Formula; Symmetry; Method; Result
IrNiW2; P4/mmm; PBEsol+DMFT; "largest long-lived d-shell local moment in the paramagnetic state 0.102 μ_B; maximum equal-time d-shell moment 1.058 μ_B; quasiparticle mass enhancement 1/Z 1.108"
Au2BaCaZn; I-4m2; PBEsol; bulk resistivity at room temperature 61.4 μΩ cm